DFT results

Compound & Space group & System & Theory & Remark & Result \\
\hline
NaCl-type PuAs (1 1 0) & - & t_film = 12.2 Å & r²SCAN & - & near-Fermi-level density of states (DOS, window half-width ≈ 0.2 eV) 0.971 states/eV per atom; spin polarization near the Fermi level 96.09 %; maximum site-projected spin moment 5.209 Bohr magnetons \\
LiBa4Bi3O12 & #229 & - & HSE & - & calculated band gap 2.06 eV \\
Sc5CoNi4 & #123 & - & r²SCAN & - & magnetic moment per atom 0.04 μB/atom \\
Zr7C3N4 & #12 & substitutional S on the N site (site 1 of 2), 1 of 12 replaced & GGA-PBEsol & - & near-Fermi-level density of states (DOS, window half-width ≈ 0.4 eV) 0.266 states/eV per atom \\
Pd4Ge (1 0 0) & #65 & t_film = 8.0 Å & HSE & - & electron work function 4.58 eV \\
CaYIr & - & film with its surfaces parallel to the (110) planes, approximately 7 Å thick & r²SCAN & doubtful: the gap is so narrow that the bands may be crossed or inverted & calculated band gap 0.04 eV \\
MgAl2O4 & #141 & substitutional Cr on the Mg site, 1 of 4 replaced & DD-r2SCANH & - & net spin magnetic moment per cell 4 Bohr magnetons; maximum site-projected spin moment 3.748 Bohr magnetons \\
Mo6Ag (0 1 0) & #69 & t_film = 6.6 Å & PET-OMat-S (machine-learned potential) & - & surface energy 2.37 J/m² \\
MgMn2Rh3 & P4/mmm & Cd substituting for Mg, 1 in 4 & GGA-PBEsol & - & near-Fermi-level density of states (DOS, window half-width ≈ 0.4 eV) 0.796 states/eV per atom; spin polarization near the Fermi level 65.72 %; maximum site-projected spin moment 3.260 Bohr magnetons \\
Hf4AlC2Se (11-20) & #187 & t_film = 8.3 Å & GGA-PBEsol & - & surface energy 2.36 J/m² \\
RbBeF3 (0 0 1) & #19 & t_film = 12.5 Å & HSE & - & calculated band gap 8.28 eV \\
TaRhNi4 & #216 & neutral antisite Rh on the Ni sublattice, 24-atom simulation cell, with respect to the elemental phases & HSE & doubtful: it includes the strain energy of another functional's geometry & energy of formation 0.06 eV \\
HfTi3Mn3Ir & #47 & - & GGA-PBEsol & - & ΔHf -0.45 eV atom⁻¹ \\
LiAg3Cl4 (1 0 0) & #121 & t_film = 14.5 Å & HISS+SOC & - & calculated lowest direct band-gap energy E_dir 3.932 eV \\
TiTaMo2 & P4mm & neutral Mo-on-Ti antisite, 32-atom cell, from the pure elements & HSE & doubtful: it includes the strain energy of another functional's geometry & energy of formation -0.46 eV \\
MnPd2Ga & - & film with its surfaces parallel to the (100) planes, ~8 Å slab cut parallel to {110} of the tetragonal parent structure, with In occupying the outermost Ga sites & GGA-PBEsol & - & near-Fermi-level density of states (DOS, window half-width ≈ 0.2 eV) 0.575 states/eV per atom; maximum site-projected spin moment 4.113 Bohr magnetons \\
Mg8Ag6Sn (0001) & #148 & t_film = 11.2 Å & DFT-LDA & - & calculated band gap 0.00 eV \\
Ca2Ga7Ge & P-4m2 & neutral Ga vacancy (site 2 of 5), 30-atom cell & HSE03 & - & near-Fermi-level density of states (DOS, window half-width ≈ 0.4 eV) 0.248 states/eV per atom \\
CaRu4Ge6 & #121 & - & vdW-DF3-opt1 & doubtful: it includes the strain energy of another functional's geometry & ΔHf -0.33 eV atom⁻¹ \\
LaZnSi & #194 & neutral Si self-interstitial, 36 atoms per supercell & r²SCAN & - & maximum atomic displacement in the host lattice 1.097 Å \\
Mg2Pd3Sn (10-10) & #164 & t_film = 11.7 Å & r²SCAN & - & surface energy 1.18 J/m² \\
NbAu2 & I4/mmm & (001) surface, 6.0 Å film & r2SCAN+SOC & - & electron work function 4.46 eV \\
V5Co & #65 & - & GGA-PBEsol & - & V/N 12.3 Å³/atom \\
α-MnMoO4 & - & - & r²SCAN & not the ground state & calculated maximum bandgap in the neighbourhood of the Fermi energy 1.573 eV; calculated energy gap between occupied and unoccupied states 1.573 eV \\